First-principles data

At the r2SCAN+rVV10 level, the reaction Ru(tmm)(CO)3 → Ru(tmm)(CO)2* + CO* (Ru(tmm)(CO)3 = tricarbonyl(trimethylenemethane)ruthenium) at a full inhibitor layer of butylsilane (bound by SiH3(nBu) → SiC4H11* + ½ H2; 5.6 per nm²), less one molecule per cell, on bare TiN(100) (1.78 nm² cell) (remark: an unconfirmed saddle) shows a net Bader charge of the reacting Ti atom at the TS of 1.88 e, a net Bader charge of the reacting Ru atom at the TS of 0.81 e and a net Bader charge of the reacting C atom at the TS of 1.18 e.